Formula  Space group  Functional  Calculated energy difference ΔE$_g$ between the smallest direct and fundamental band gaps in TASK [eV]
Mg$_2$ZnS$_3$  Cc  TASK  0.00
Ga$_2$VO$_4$  Imma  TASK  0.15
Ag$_3$ZrF$_7$  Cm  TASK  0.03
TiO(SO$_4$)  C2/c  TASK  0.01